Relaxed structures from a DFT study of interstitial H at the Σ3 (111)[1-10] symmetric tilt grain boundary in diamond-cubic Si

They can include metastable forms and reference structures, such as a clean host or a free molecule. Learned potentials proposed many of the starting structures, and made any amorphous part.

A periodic cell (HSi180, net moment 1 μB), relaxed in r2SCAN:
181
Lattice="11.549 0 0 5.7745 10.0017 0 0 0 31.4711" pbc="T T T"
Si 7.706 1.111 1.147
Si 5.779 4.45 1.147
Si 9.634 4.45 1.147
Si 3.857 1.115 1.157
Si 11.556 1.115 1.157
Si 13.481 4.45 1.156
Si 7.706 7.783 1.157
Si 11.557 7.782 1.156
Si 15.405 7.782 1.156
Si 1.932 0.003 1.945
Si 5.783 0.003 1.94
Si 9.63 0.003 1.94
Si 3.857 3.338 1.94
Si 7.707 3.337 1.915
Si 11.556 3.338 1.94
Si 5.781 6.67 1.94
Si 9.632 6.671 1.94
Si 13.481 6.671 1.946
Si 1.932 0.003 4.299
Si 5.783 0.004 4.293
Si 9.629 0.004 4.293
Si 3.858 3.339 4.293
Si 7.706 3.337 4.257
Si 11.555 3.339 4.293
Si 5.781 6.669 4.293
Si 9.632 6.669 4.293
Si 13.481 6.671 4.301
Si 1.932 2.23 5.076
Si 5.793 2.233 5.056
Si 9.62 2.233 5.056
Si 7.706 5.547 5.056
Si 3.857 5.559 5.083
Si 11.555 5.56 5.083
Si 5.778 8.892 5.076
Si 9.634 8.892 5.076
Si 13.481 8.895 5.083
Si 1.932 2.23 7.431
Si 5.801 2.238 7.405
Si 9.612 2.237 7.405
Si 7.707 5.538 7.405
Si 3.858 5.559 7.44
Si 11.555 5.559 7.44
Si 5.778 8.892 7.431
Si 9.634 8.892 7.431
Si 13.481 8.895 7.44
Si 3.879 1.128 8.174
Si 7.706 1.117 8.221
Si 11.533 1.128 8.174
Si 5.784 4.448 8.221
Si 9.629 4.447 8.221
Si 13.481 4.449 8.223
Si 7.707 7.756 8.173
Si 11.556 7.782 8.223
Si 15.405 7.783 8.223
Si 3.913 1.148 10.513
Si 11.499 1.148 10.513
Si 7.707 7.717 10.513
Si 7.706 1.116 10.585
Si 5.782 4.449 10.585
Si 9.631 4.449 10.585
Si 13.481 4.452 10.582
Si 11.558 7.782 10.582
Si 15.404 7.782 10.582
Si 1.932 0.004 10.862
Si 5.782 0 11.374
Si 9.63 0 11.374
Si 3.853 3.341 11.374
Si 7.706 3.338 11.377
Si 11.56 3.341 11.374
Si 5.777 6.674 11.374
Si 9.636 6.673 11.374
Si 13.481 6.672 11.376
H 1.932 0.004 12.522
Si 5.779 0.012 13.735
Si 9.633 0.012 13.735
Si 3.862 3.333 13.735
Si 7.706 3.338 13.735
Si 11.551 3.333 13.735
Si 5.789 6.67 13.735
Si 9.624 6.67 13.735
Si 13.481 6.672 13.734
Si 1.932 0.005 14.104
Si 5.784 2.228 14.534
Si 9.629 2.229 14.534
Si 3.859 5.56 14.523
Si 7.706 5.558 14.534
Si 11.554 5.56 14.523
Si 13.481 8.897 14.523
Si 1.932 2.283 14.593
Si 5.734 8.867 14.593
Si 9.679 8.867 14.593
Si 5.781 2.227 16.911
Si 9.632 2.227 16.911
Si 3.858 5.561 16.903
Si 7.706 5.562 16.911
Si 11.555 5.561 16.903
Si 13.481 8.896 16.903
Si 1.932 2.246 16.956
Si 5.765 8.886 16.955
Si 9.647 8.886 16.955
Si 1.932 0.005 17.711
Si 5.793 0.009 17.714
Si 9.62 0.009 17.714
Si 3.866 3.346 17.714
Si 7.706 3.339 17.698
Si 11.546 3.346 17.714
Si 5.78 6.66 17.714
Si 9.633 6.66 17.714
Si 13.481 6.673 17.69
Si 13.481 6.672 20.047
Si 1.932 0.004 20.067
Si 5.787 0.008 20.065
Si 9.626 0.008 20.065
Si 3.862 3.341 20.065
Si 7.706 3.338 20.056
Si 11.55 3.341 20.065
Si 5.782 6.666 20.065
Si 9.631 6.666 20.065
Si 3.858 1.117 20.842
Si 11.554 1.117 20.843
Si 13.481 4.451 20.837
Si 7.706 7.781 20.842
Si 11.558 7.783 20.837
Si 15.404 7.783 20.837
Si 7.706 1.12 20.851
Si 5.785 4.448 20.851
Si 9.628 4.447 20.851
Si 3.858 1.116 23.196
Si 7.707 1.118 23.203
Si 11.555 1.116 23.196
Si 5.784 4.448 23.203
Si 9.63 4.448 23.203
Si 13.481 4.451 23.193
Si 7.707 7.782 23.196
Si 11.557 7.783 23.193
Si 15.405 7.783 23.193
Si 1.932 2.227 23.976
Si 5.781 2.226 23.984
Si 9.632 2.226 23.984
Si 3.857 5.561 23.978
Si 7.706 5.561 23.984
Si 11.556 5.561 23.978
Si 5.781 8.894 23.976
Si 9.632 8.894 23.976
Si 13.481 8.894 23.978
Si 1.932 2.227 26.33
Si 5.781 2.226 26.337
Si 9.632 2.226 26.337
Si 3.857 5.561 26.333
Si 7.706 5.561 26.337
Si 11.556 5.561 26.333
Si 5.782 8.894 26.33
Si 9.631 8.894 26.33
Si 13.481 8.894 26.333
Si 1.932 0.004 27.113
Si 5.781 0.003 27.114
Si 9.632 0.003 27.114
Si 3.856 3.338 27.115
Si 7.707 3.338 27.116
Si 11.557 3.338 27.114
Si 5.781 6.673 27.115
Si 9.632 6.673 27.115
Si 13.481 6.672 27.115
Si 1.932 0.004 29.467
Si 5.781 0.002 29.466
Si 9.633 0.002 29.466
Si 3.855 3.337 29.466
Si 7.707 3.337 29.467
Si 11.558 3.337 29.466
Si 5.781 6.673 29.466
Si 9.632 6.673 29.466
Si 13.481 6.671 29.467
Si 7.707 1.113 30.248
Si 5.78 4.45 30.248
Si 9.633 4.45 30.248
Si 3.857 1.115 30.254
Si 11.556 1.115 30.254
Si 13.481 4.45 30.254
Si 7.706 7.783 30.254
Si 11.557 7.782 30.254
Si 15.405 7.782 30.254

A periodic cell (HSi180, net moment 1 μB), relaxed in r2SCAN:
181
Lattice="11.549 0 0 5.7745 10.0017 0 0 0 31.4711" pbc="T T T"
Si 3.842 1.11 1.189
Si 7.692 1.109 1.189
Si 11.541 1.11 1.189
Si 5.767 4.444 1.189
Si 9.616 4.443 1.19
Si 13.466 4.444 1.189
Si 7.692 7.777 1.189
Si 11.541 7.777 1.189
Si 15.391 7.777 1.19
Si 3.841 3.332 1.976
Si 7.69 3.331 1.979
Si 11.54 3.332 1.978
Si 5.767 6.666 1.978
Si 9.616 6.665 1.978
Si 13.466 6.666 1.978
Si 7.691 10 1.977
Si 11.541 9.999 1.976
Si 15.391 10 1.978
Si 3.837 3.331 4.331
Si 7.686 3.329 4.335
Si 11.536 3.33 4.333
Si 5.763 6.664 4.333
Si 9.612 6.663 4.333
Si 13.462 6.664 4.333
Si 7.688 9.998 4.332
Si 11.537 9.996 4.331
Si 15.387 9.998 4.333
Si 1.913 2.219 5.115
Si 5.758 2.216 5.116
Si 9.611 2.218 5.119
Si 3.838 5.552 5.117
Si 7.687 5.551 5.119
Si 11.537 5.552 5.118
Si 5.763 8.886 5.117
Si 9.613 8.886 5.115
Si 13.462 8.886 5.117
Si 1.909 2.218 7.471
Si 5.751 2.212 7.473
Si 9.607 2.216 7.476
Si 7.683 5.548 7.476
Si 3.835 5.551 7.474
Si 11.534 5.55 7.475
Si 5.761 8.885 7.474
Si 9.61 8.883 7.471
Si 13.46 8.884 7.474
Si 3.825 1.099 8.265
Si 7.678 1.105 8.256
Si 11.535 1.107 8.257
Si 5.756 4.433 8.256
Si 9.609 4.439 8.262
Si 13.459 4.439 8.261
Si 7.686 7.773 8.257
Si 11.535 7.773 8.261
Si 15.385 7.774 8.26
Si 3.817 1.095 10.627
Si 7.67 1.106 10.611
Si 11.532 1.109 10.612
Si 5.753 4.425 10.611
Si 9.609 4.439 10.619
Si 13.458 4.439 10.618
Si 7.687 7.769 10.612
Si 11.534 7.772 10.618
Si 15.384 7.773 10.616
Si 9.602 0.003 11.38
Si 3.826 3.317 11.406
Si 7.682 3.326 11.402
Si 11.534 3.329 11.405
Si 5.765 6.65 11.38
Si 9.611 6.661 11.405
Si 13.46 6.662 11.403
Si 7.659 9.981 11.426
Si 11.521 9.993 11.406
Si 9.566 0.041 13.724
Si 5.779 6.599 13.724
Si 3.816 3.299 13.761
Si 7.679 3.324 13.757
Si 11.54 3.34 13.761
Si 9.623 6.66 13.761
Si 13.483 6.675 13.758
Si 7.626 9.961 13.789
Si 11.501 9.992 13.76
Si 5.752 2.211 14.549
Si 9.611 2.24 14.549
Si 3.845 5.525 14.535
Si 7.706 5.54 14.55
Si 11.557 5.563 14.549
Si 13.443 8.904 14.535
Si 1.888 2.188 14.559
Si 5.547 8.761 14.643
Si 9.574 8.879 14.559
H 15.86 8.045 15.413
Si 1.939 2.243 16.933
Si 5.779 2.227 16.925
Si 9.631 2.231 16.925
Si 3.871 5.583 16.91
Si 7.709 5.561 16.925
Si 11.56 5.565 16.925
Si 9.647 8.895 16.933
Si 13.505 8.898 16.91
Si 5.827 8.922 16.996
Si 1.978 0.033 17.743
Si 5.803 0.004 17.711
Si 9.646 0.013 17.723
Si 7.705 3.339 17.714
Si 11.556 3.343 17.716
Si 3.866 3.359 17.711
Si 5.796 6.682 17.723
Si 9.635 6.672 17.716
Si 13.489 6.678 17.705
Si 1.943 0.013 20.094
Si 5.785 0.005 20.068
Si 9.632 0.011 20.077
Si 3.858 3.344 20.068
Si 7.705 3.339 20.07
Si 11.556 3.342 20.071
Si 5.787 6.672 20.077
Si 9.633 6.673 20.071
Si 13.485 6.676 20.063
Si 3.867 1.123 20.865
Si 7.706 1.119 20.86
Si 11.558 1.121 20.86
Si 5.782 4.45 20.86
Si 9.63 4.45 20.857
Si 13.482 4.454 20.853
Si 7.711 7.785 20.86
Si 11.559 7.785 20.853
Si 15.408 7.787 20.854
Si 3.861 1.12 23.22
Si 7.705 1.117 23.217
Si 11.556 1.118 23.216
Si 9.629 4.45 23.214
Si 5.78 4.45 23.217
Si 13.479 4.452 23.211
Si 7.707 7.785 23.216
Si 11.555 7.784 23.211
Si 15.404 7.785 23.212
Si 1.932 2.229 23.999
Si 5.783 2.229 24.007
Si 9.63 2.228 24.001
Si 3.854 5.562 23.999
Si 7.705 5.562 24.001
Si 11.554 5.561 23.998
Si 5.78 8.896 23.998
Si 9.631 8.896 23.999
Si 13.479 8.895 23.999
Si 1.927 2.227 26.356
Si 5.777 2.227 26.362
Si 9.626 2.226 26.358
Si 3.851 5.56 26.356
Si 7.701 5.56 26.358
Si 11.551 5.56 26.356
Si 5.776 8.894 26.356
Si 9.627 8.894 26.356
Si 13.476 8.893 26.356
Si 1.926 0.003 27.14
Si 5.776 0.003 27.142
Si 9.625 0.003 27.141
Si 3.851 3.338 27.142
Si 7.702 3.338 27.144
Si 11.55 3.337 27.141
Si 5.775 6.671 27.141
Si 9.626 6.671 27.141
Si 13.475 6.671 27.141
Si 1.923 0.001 29.495
Si 5.772 0.001 29.497
Si 9.622 0.001 29.496
Si 3.847 3.336 29.497
Si 7.697 3.335 29.498
Si 11.546 3.335 29.496
Si 5.772 6.669 29.496
Si 9.622 6.669 29.496
Si 13.471 6.669 29.496
Si 3.847 1.112 30.284
Si 7.697 1.112 30.285
Si 11.546 1.112 30.284
Si 5.772 4.446 30.285
Si 9.621 4.446 30.286
Si 13.47 4.446 30.285
Si 7.696 7.78 30.284
Si 11.546 7.78 30.285
Si 15.396 7.78 30.285

A periodic cell (HSi180), relaxed in r2SCAN:
181
Lattice="11.549 0 0 5.7745 10.0017 0 0 0 31.4711" pbc="T T T"
Si 3.884 1.107 1.206
Si 7.733 1.108 1.205
Si 11.583 1.108 1.205
Si 5.808 4.442 1.205
Si 9.658 4.441 1.205
Si 13.508 4.442 1.205
Si 7.734 7.775 1.206
Si 11.583 7.775 1.206
Si 15.433 7.776 1.204
Si 3.884 3.33 1.995
Si 7.733 3.33 1.994
Si 11.584 3.33 1.994
Si 5.808 6.664 1.994
Si 9.658 6.663 1.996
Si 13.509 6.664 1.994
Si 7.733 9.998 1.995
Si 11.583 9.998 1.995
Si 15.433 9.998 1.994
Si 7.733 3.328 4.349
Si 11.584 3.329 4.349
Si 15.433 9.997 4.349
Si 3.884 3.328 4.35
Si 5.807 6.662 4.35
Si 9.658 6.661 4.352
Si 13.509 6.662 4.35
Si 7.733 9.996 4.351
Si 11.583 9.996 4.351
Si 1.959 2.217 5.136
Si 5.808 2.217 5.136
Si 9.658 2.218 5.133
Si 3.884 5.55 5.138
Si 7.731 5.55 5.135
Si 11.585 5.55 5.135
Si 5.808 8.885 5.135
Si 9.658 8.883 5.136
Si 13.509 8.885 5.135
Si 1.958 2.214 7.493
Si 5.809 2.214 7.494
Si 9.658 2.22 7.489
Si 3.883 5.547 7.497
Si 7.729 5.55 7.492
Si 11.586 5.55 7.492
Si 5.806 8.884 7.493
Si 9.658 8.88 7.493
Si 13.509 8.884 7.493
Si 3.883 1.102 8.276
Si 7.736 1.106 8.277
Si 11.58 1.106 8.277
Si 5.807 4.434 8.285
Si 9.658 4.444 8.271
Si 13.509 4.434 8.285
Si 7.731 7.772 8.278
Si 11.585 7.772 8.278
Si 15.432 7.771 8.28
Si 3.883 1.085 10.632
Si 7.737 1.105 10.634
Si 11.578 1.105 10.633
Si 5.813 4.429 10.647
Si 9.658 4.447 10.626
Si 13.502 4.43 10.646
Si 7.729 7.768 10.635
Si 11.586 7.769 10.635
Si 15.432 7.768 10.638
Si 3.882 3.304 11.413
Si 7.746 3.328 11.418
Si 11.57 3.328 11.418
Si 5.806 6.654 11.425
Si 9.658 6.666 11.42
Si 13.509 6.655 11.425
Si 7.723 9.991 11.416
Si 11.592 9.992 11.416
Si 15.432 9.992 11.421
Si 1.948 0.002 13.769
Si 5.817 0.004 13.77
Si 3.887 3.341 13.778
Si 7.777 3.347 13.77
Si 11.539 3.345 13.77
Si 5.816 6.657 13.78
Si 9.658 6.69 13.775
Si 13.5 6.657 13.78
Si 15.431 9.993 13.775
Si 1.927 2.226 14.568
Si 5.848 2.228 14.563
Si 9.658 2.21 14.574
Si 3.884 5.565 14.588
Si 7.749 5.563 14.567
Si 11.568 5.562 14.567
Si 5.805 8.886 14.566
Si 9.657 8.916 14.562
Si 13.508 8.885 14.565
H 3.837 1.951 14.775
Si 1.953 2.236 16.938
Si 5.811 2.235 16.934
Si 9.657 2.227 16.944
Si 7.738 5.563 16.942
Si 11.577 5.564 16.942
Si 5.808 8.897 16.941
Si 9.657 8.908 16.936
Si 13.506 8.898 16.941
Si 3.882 5.565 16.957
Si 1.957 0.012 17.726
Si 5.808 0.012 17.726
Si 9.657 0.004 17.73
Si 3.883 3.336 17.722
Si 7.736 3.34 17.727
Si 11.576 3.341 17.728
Si 5.813 6.675 17.73
Si 9.657 6.683 17.728
Si 13.501 6.675 17.731
Si 1.957 0.005 20.082
Si 5.809 0.005 20.082
Si 9.658 0.003 20.085
Si 3.883 3.335 20.08
Si 7.734 3.338 20.083
Si 11.581 3.338 20.084
Si 5.809 6.671 20.085
Si 9.658 6.674 20.084
Si 13.506 6.671 20.086
Si 3.883 1.114 20.869
Si 7.733 1.115 20.869
Si 11.582 1.115 20.869
Si 5.808 4.447 20.867
Si 13.507 4.447 20.867
Si 9.657 4.451 20.869
Si 7.733 7.785 20.87
Si 11.582 7.785 20.869
Si 15.432 7.781 20.87
Si 3.883 1.113 23.226
Si 7.733 1.114 23.227
Si 11.582 1.114 23.227
Si 5.808 4.447 23.225
Si 9.658 4.449 23.226
Si 13.508 4.447 23.225
Si 7.733 7.782 23.227
Si 11.583 7.782 23.227
Si 15.432 7.781 23.227
Si 1.958 2.224 24.012
Si 5.808 2.224 24.012
Si 9.658 2.225 24.012
Si 3.883 5.558 24.012
Si 7.732 5.559 24.012
Si 11.583 5.559 24.011
Si 5.808 8.893 24.013
Si 9.658 8.893 24.013
Si 13.508 8.893 24.013
Si 1.959 2.223 26.37
Si 5.809 2.223 26.37
Si 9.658 2.223 26.37
Si 3.884 5.556 26.37
Si 7.733 5.557 26.369
Si 11.584 5.557 26.369
Si 5.808 8.891 26.37
Si 9.658 8.891 26.37
Si 13.508 8.891 26.37
Si 1.959 0 27.156
Si 5.809 0 27.156
Si 9.658 0.001 27.155
Si 3.884 3.334 27.155
Si 7.733 3.334 27.155
Si 11.583 3.334 27.155
Si 5.808 6.668 27.155
Si 9.658 6.668 27.155
Si 13.508 6.668 27.155
Si 3.884 3.332 29.511
Si 7.734 3.333 29.511
Si 11.584 3.333 29.511
Si 5.809 6.666 29.511
Si 9.659 6.666 29.511
Si 13.508 6.666 29.511
Si 7.734 10 29.511
Si 11.583 10 29.511
Si 15.433 10.001 29.511
Si 3.884 1.109 30.3
Si 7.733 1.11 30.3
Si 11.583 1.11 30.3
Si 5.809 4.444 30.3
Si 9.658 4.444 30.3
Si 13.508 4.444 30.3
Si 7.734 7.777 30.3
Si 11.583 7.777 30.3
Si 15.433 7.778 30.299

A periodic cell (HSi180, net moment 1 μB), relaxed in r2SCAN:
181
Lattice="11.549 0 0 5.7745 10.0017 0 0 0 31.4711" pbc="T T T"
Si 3.831 1.101 1.264
Si 7.681 1.1 1.264
Si 11.53 1.101 1.264
Si 5.756 4.435 1.263
Si 9.606 4.434 1.262
Si 13.456 4.435 1.264
Si 7.68 7.77 1.262
Si 11.529 7.768 1.264
Si 15.38 7.769 1.264
Si 9.603 6.656 2.05
Si 3.832 3.324 2.052
Si 7.682 3.324 2.05
Si 11.531 3.324 2.052
Si 5.756 6.658 2.05
Si 13.454 6.658 2.053
Si 7.681 9.992 2.052
Si 11.53 9.991 2.053
Si 15.38 9.992 2.053
Si 3.831 3.324 4.407
Si 7.681 3.322 4.404
Si 11.53 3.323 4.407
Si 5.755 6.659 4.404
Si 9.598 6.653 4.404
Si 13.452 6.657 4.408
Si 7.679 9.992 4.407
Si 11.528 9.989 4.408
Si 15.379 9.991 4.408
Si 1.907 2.213 5.192
Si 5.757 2.212 5.188
Si 9.605 2.212 5.193
Si 3.831 5.548 5.188
Si 7.674 5.542 5.194
Si 11.524 5.546 5.188
Si 5.755 8.88 5.193
Si 9.602 8.875 5.188
Si 13.454 8.879 5.193
Si 1.906 2.212 7.549
Si 5.759 2.21 7.543
Si 9.606 2.212 7.55
Si 11.518 5.548 7.543
Si 3.83 5.55 7.544
Si 5.755 8.881 7.55
Si 9.6 8.868 7.543
Si 7.67 5.54 7.554
Si 13.454 8.88 7.551
Si 3.837 1.092 8.313
Si 7.682 1.1 8.336
Si 11.531 1.101 8.336
Si 5.74 4.426 8.345
Si 9.596 4.433 8.338
Si 13.451 4.444 8.314
Si 7.674 7.761 8.338
Si 11.528 7.768 8.335
Si 15.38 7.771 8.336
Si 3.856 1.045 10.66
Si 7.694 1.099 10.694
Si 11.552 1.113 10.693
Si 5.72 4.414 10.704
Si 9.581 4.432 10.696
Si 13.42 4.486 10.661
Si 7.665 7.747 10.695
Si 11.523 7.765 10.693
Si 15.385 7.782 10.694
Si 9.627 0.002 11.48
Si 3.693 3.245 11.535
Si 7.656 3.319 11.484
Si 11.523 3.343 11.47
Si 5.738 6.638 11.484
Si 9.597 6.652 11.481
Si 13.457 6.683 11.48
Si 7.693 9.973 11.469
Si 11.553 9.982 11.48
H 2.357 2.46 12.057
Si 1.928 0.007 13.83
Si 7.699 3.329 13.839
Si 11.556 3.334 13.83
Si 5.769 6.672 13.839
Si 9.613 6.662 13.837
Si 13.464 6.665 13.838
Si 11.54 9.996 13.838
Si 15.395 10 13.836
Si 3.868 3.347 13.894
Si 1.932 2.228 14.64
Si 5.787 2.214 14.64
Si 9.63 2.223 14.622
Si 3.848 5.574 14.641
Si 7.689 5.552 14.627
Si 11.539 5.553 14.626
Si 5.777 8.897 14.621
Si 9.615 8.885 14.626
Si 13.468 8.888 14.624
Si 1.907 2.213 17.012
Si 5.765 2.216 17.014
Si 9.615 2.219 17
Si 3.838 5.554 17.014
Si 7.688 5.551 17.003
Si 11.538 5.551 17.003
Si 5.766 8.885 17
Si 9.613 8.886 17.003
Si 13.464 8.886 17.002
Si 3.835 3.326 17.794
Si 7.69 3.329 17.794
Si 11.535 3.33 17.797
Si 5.765 6.664 17.794
Si 9.613 6.662 17.791
Si 13.46 6.665 17.795
Si 7.688 9.994 17.797
Si 11.539 9.993 17.795
Si 15.39 9.998 17.789
Si 3.838 3.328 20.149
Si 7.689 3.328 20.149
Si 5.764 6.663 20.149
Si 9.612 6.662 20.148
Si 13.461 6.663 20.15
Si 11.537 9.994 20.149
Si 15.387 9.996 20.145
Si 11.535 3.329 20.151
Si 7.687 9.994 20.151
Si 3.838 1.105 20.933
Si 7.688 1.105 20.932
Si 11.537 1.105 20.932
Si 5.763 4.44 20.932
Si 9.612 4.44 20.935
Si 13.461 4.439 20.933
Si 7.688 7.772 20.935
Si 11.536 7.773 20.935
Si 15.386 7.774 20.932
Si 3.836 1.104 23.289
Si 7.686 1.104 23.289
Si 11.535 1.104 23.289
Si 5.761 4.439 23.289
Si 9.61 4.439 23.291
Si 13.46 4.439 23.289
Si 7.686 7.772 23.291
Si 11.535 7.772 23.291
Si 15.385 7.773 23.289
Si 1.911 2.216 24.074
Si 5.761 2.216 24.074
Si 9.61 2.216 24.075
Si 3.836 5.55 24.074
Si 7.685 5.549 24.077
Si 11.535 5.549 24.076
Si 5.761 8.883 24.075
Si 9.61 8.884 24.076
Si 13.46 8.883 24.074
Si 1.91 2.215 26.431
Si 5.76 2.215 26.431
Si 9.609 2.215 26.432
Si 3.835 5.549 26.431
Si 7.684 5.548 26.433
Si 11.534 5.548 26.432
Si 5.759 8.883 26.432
Si 9.609 8.883 26.432
Si 13.459 8.883 26.431
Si 3.834 3.326 27.215
Si 7.684 3.325 27.216
Si 11.534 3.326 27.216
Si 5.759 6.66 27.216
Si 9.609 6.66 27.216
Si 13.458 6.66 27.216
Si 7.684 9.994 27.216
Si 11.534 9.994 27.216
Si 15.383 9.994 27.216
Si 3.833 3.325 29.57
Si 7.683 3.324 29.571
Si 11.533 3.325 29.57
Si 5.757 6.659 29.571
Si 9.608 6.659 29.57
Si 13.457 6.659 29.571
Si 7.683 9.993 29.57
Si 11.532 9.993 29.571
Si 15.382 9.993 29.571
Si 3.833 1.102 30.359
Si 7.683 1.102 30.36
Si 11.532 1.102 30.359
Si 5.758 4.436 30.359
Si 9.608 4.436 30.358
Si 13.457 4.436 30.359
Si 7.682 7.771 30.358
Si 11.532 7.77 30.359
Si 15.381 7.77 30.36

A periodic cell (HSi180), relaxed in r2SCAN:
181
Lattice="11.549 0 0 5.7745 10.0017 0 0 0 31.4711" pbc="T T T"
Si 3.859 1.125 1.195
Si 7.709 1.123 1.191
Si 11.558 1.125 1.195
Si 5.784 4.458 1.194
Si 9.634 4.458 1.194
Si 13.483 4.459 1.195
Si 7.709 7.793 1.196
Si 11.559 7.793 1.195
Si 15.408 7.793 1.195
Si 1.934 0.014 1.984
Si 5.784 0.013 1.982
Si 9.633 0.013 1.982
Si 3.859 3.347 1.984
Si 7.709 3.344 1.979
Si 11.559 3.347 1.984
Si 5.783 6.681 1.983
Si 9.634 6.681 1.983
Si 13.483 6.681 1.984
Si 1.933 0.01 4.339
Si 5.783 0.009 4.337
Si 9.632 0.009 4.336
Si 3.858 3.344 4.339
Si 7.708 3.338 4.333
Si 11.558 3.343 4.339
Si 5.783 6.677 4.337
Si 9.633 6.677 4.338
Si 13.482 6.677 4.34
Si 1.933 2.232 5.125
Si 5.782 2.23 5.122
Si 9.633 2.23 5.122
Si 3.858 5.566 5.124
Si 7.708 5.559 5.112
Si 11.557 5.566 5.124
Si 5.782 8.9 5.121
Si 9.633 8.9 5.121
Si 13.482 8.9 5.123
Si 1.933 2.229 7.483
Si 5.781 2.226 7.48
Si 9.633 2.226 7.48
Si 7.707 5.547 7.464
Si 3.857 5.563 7.481
Si 11.556 5.563 7.481
Si 5.781 8.895 7.477
Si 9.632 8.895 7.477
Si 13.481 8.898 7.481
Si 7.706 7.767 8.235
Si 3.856 1.115 8.267
Si 7.706 1.118 8.266
Si 11.558 1.115 8.266
Si 5.781 4.448 8.264
Si 9.631 4.448 8.263
Si 13.481 4.452 8.265
Si 11.556 7.785 8.266
Si 15.405 7.786 8.265
Si 3.862 1.114 10.626
Si 7.706 1.119 10.624
Si 11.551 1.113 10.626
Si 5.78 4.445 10.621
Si 9.629 4.447 10.62
Si 13.479 4.458 10.622
Si 7.704 7.749 10.584
Si 11.555 7.783 10.623
Si 15.404 7.783 10.622
Si 7.706 9.967 11.337
Si 5.784 0.004 11.408
Si 9.627 0.004 11.408
Si 3.849 3.339 11.401
Si 7.704 3.339 11.415
Si 11.559 3.34 11.399
Si 5.777 6.669 11.402
Si 9.631 6.669 11.404
Si 13.479 6.679 11.411
Si 7.714 9.642 13.646
Si 11.5 3.396 13.749
Si 5.786 0.016 13.761
Si 9.628 0.019 13.761
Si 7.701 3.346 13.774
Si 3.904 3.4 13.754
Si 5.78 6.668 13.757
Si 9.634 6.66 13.759
Si 13.481 6.68 13.766
H 1.956 1.139 14.187
Si 5.777 2.231 14.569
Si 9.624 2.234 14.569
Si 3.861 5.587 14.562
Si 7.704 5.569 14.56
Si 11.555 5.582 14.563
Si 9.683 8.848 14.569
Si 5.734 8.858 14.568
Si 13.481 8.903 14.554
Si 1.924 2.675 14.705
Si 5.776 2.242 16.943
Si 9.631 2.242 16.942
Si 3.857 5.582 16.934
Si 7.704 5.577 16.935
Si 11.552 5.58 16.934
Si 5.784 8.908 16.936
Si 9.627 8.905 16.936
Si 13.479 8.908 16.929
Si 1.929 2.306 17.007
Si 1.933 0.035 17.691
Si 5.781 0.017 17.719
Si 9.63 0.017 17.718
Si 7.704 3.356 17.723
Si 5.784 6.69 17.726
Si 9.627 6.689 17.726
Si 13.479 6.687 17.72
Si 3.875 3.377 17.755
Si 11.533 3.376 17.755
Si 1.932 0.034 20.06
Si 5.78 0.021 20.075
Si 9.632 0.021 20.075
Si 3.867 3.367 20.102
Si 7.706 3.358 20.08
Si 11.544 3.367 20.102
Si 5.784 6.695 20.081
Si 9.627 6.694 20.081
Si 13.48 6.692 20.077
Si 3.858 1.136 20.86
Si 7.706 1.133 20.859
Si 11.556 1.136 20.859
Si 5.79 4.477 20.876
Si 9.621 4.476 20.876
Si 13.48 4.473 20.869
Si 7.706 7.814 20.857
Si 11.555 7.802 20.863
Si 15.406 7.802 20.862
Si 3.857 1.133 23.218
Si 7.708 1.132 23.217
Si 11.558 1.133 23.217
Si 5.787 4.471 23.229
Si 9.628 4.471 23.229
Si 13.482 4.47 23.224
Si 7.707 7.807 23.216
Si 11.557 7.801 23.22
Si 15.407 7.801 23.22
Si 1.933 2.245 24.003
Si 5.783 2.244 24.003
Si 9.632 2.244 24.003
Si 3.858 5.58 24.008
Si 7.707 5.586 24.012
Si 11.556 5.58 24.008
Si 5.782 8.914 24.005
Si 9.633 8.914 24.005
Si 13.482 8.912 24.005
Si 1.934 2.243 26.361
Si 5.784 2.243 26.361
Si 9.633 2.243 26.36
Si 3.859 5.578 26.364
Si 7.708 5.581 26.367
Si 11.558 5.578 26.364
Si 5.783 8.911 26.362
Si 9.633 8.911 26.362
Si 13.483 8.911 26.362
Si 1.934 0.02 27.147
Si 5.784 0.02 27.146
Si 9.633 0.02 27.146
Si 3.859 3.354 27.146
Si 7.709 3.355 27.145
Si 11.558 3.354 27.146
Si 5.783 6.69 27.15
Si 9.634 6.69 27.15
Si 13.483 6.689 27.148
Si 1.935 0.018 29.502
Si 5.784 0.018 29.501
Si 9.634 0.018 29.501
Si 3.859 3.352 29.501
Si 7.709 3.352 29.5
Si 11.559 3.352 29.501
Si 5.784 6.686 29.504
Si 9.634 6.686 29.504
Si 13.483 6.686 29.502
Si 3.859 1.129 30.29
Si 7.709 1.128 30.287
Si 11.559 1.129 30.29
Si 5.784 4.462 30.29
Si 9.634 4.462 30.29
Si 13.483 4.463 30.29
Si 7.709 7.797 30.291
Si 11.559 7.797 30.291
Si 15.408 7.797 30.291
